Calculated properties

Crystal, Space group, Case, Method, Softest optical mode frequency at q = 0 (negative if unstable) [cm⁻¹]
double perovskite Cs2AgInBr6, -, P = 3 GPa, GGA-PBE, 11.69
YAgS2O8, "Amm2, no. 38", -, MACE-MPA-0 (machine-learned potential), -37.21
barium strontium titanium oxide (Ba2SrTi3O9), "Pmm2, no. 25", "[010] axis strained by +2%, remaining dimensions unchanged", MACE-MPA-0 (machine-learned potential), -208.7
rubidium lutetium selenide (RbLuSe2), "R-3m, no. 166", uniaxially strained by +1.5% along [0001], GGA-PBE, 59.92